Simulation summary

Within r²SCAN, a vacancy of Ga next to a vacancy of P in zinc-blende GaP [F-43m] (charge 0, atom: Ga with 3 P at 2.29 to 2.31 Å, 2.9 Å from the defect) is found to have a Bader charge of Ga (ground state) of 0.75 e and a change in the Bader charge of Ga (from the perfect crystal) of -0.05 e.